Task: estimate the r2SCAN with HSE06 band edges result for the TaNi2/GaN (10-10) interface (remark: this method failed its lab check).
Answer: Schottky barrier height for electrons 0.60 eV and Schottky barrier height for holes 2.55 eV

Q: What does r2SCAN+rVV10 give for YGa2 (0001)/Zr2InN (0001)?
A: The work of separation per unit area is 3.34 J m-2, the minimum interfacial distance is 2.72 angstrom and the interfacial contact potential is -0.57 eV.

Task: estimate the r2SCAN with HSE06 band edges result for the LaNi3/CdZnTe2 (001) interface (remark: this method failed its lab check).
Answer: Schottky barrier height for electrons 0.13 eV and Schottky barrier height for holes 1.35 eV

Task: estimate the r2SCAN result for the Pd3B/Ge (110) interface.
Answer: interfacial energy γ -0.21 J m-2